DFT results

DD-PBE0 on HSE06 geometries gives a complex of Al-site Ga and Al-site Ge in wurtzite AlN (P6$_3$mc, No. 186) (charge 0, spin 1/2, about Cs symmetry, nucleus: Al with 4 N at 1.86 to 1.89 Å, 3.19 Å from the atom with the most spin) (remark: this charge is never the stable one; the isotropic part lacks core polarization) a ²⁷Al isotropic hyperfine coupling constant of 21.6 MHz and a ²⁷Al dipolar hyperfine coupling b (A$_∥$ = a$_{iso}$ + 2b) of 2.09 MHz.
r²SCAN predicts that an O atom (bonded to 2 Ga and 1 Zn; 3.73 Å from the defect) at interstitial H (charge +1; as a hydroxyl; nearest metals Ga at 2.4 Å, Ga at 2.5 Å, Ga at 2.5 Å, Zn at 3.0 Å and Ga at 3.1 Å) in amorphous ternary oxide containing gallium and zinc in a mole ratio of 5 to 1 (remark: not checked against measurements; a learned potential made the glass; without the cell's charged background, about 0.2 eV higher per unit of positive charge; with the core hole its sign may differ) has an initial-state O 1s core-level shift (CLS) from the mean O binding energy in the defect-free film of -0.08 eV and an O 1s binding energy shift in the initial-state approximation, relative to the same atom without the defect of 0.03 eV.
r2SCAN+rVV10 predicts that a polar Pca2_1 Hf$_{0.5}$Zr$_{0.5}$O$_2$(001) slab between the O faces of two IrO$_2$(100) electrodes shorted together (8 cation planes thick, ordered alloy, rutile IrO2 strained to fit the film, abrupt single-domain model, polarization counted from cubic fluorite, with 1/2 O removed and 1/2 F added for each outermost cation at its top interface, polarized toward the top interface, at the interface that the polarization points away from) (remark: not checked against measurements; an electrode reconstructed; the film became distorted at an interface; the film reconstructed here) has an areal number density of film Hf to electrode Ir contacts of 6.3 per nm², a d$_{min}$(Hf_film–Ir_electrode) of 3.05 Å and a mean interfacial bond length between film Hf and electrode Ir of 3.23 Å.
BEEF-vdW on rescaled rev-vdW-DF2 geometries gives Pd substituting for one Ni atom in the outermost layer of the ferromagnetic Ni(111) surface (remark: the same calculation in rev-vdW-DF2 missed its lab check on pure metals) a substitution energy ΔE$_{sub}$ (Pd source: solid Pd, Ni sink: bulk ferromagnetic Ni) of -0.23 eV and a segregation energy relative to the equivalent site 4.0 Å below the surface (negative if this site is favored) of -0.51 eV.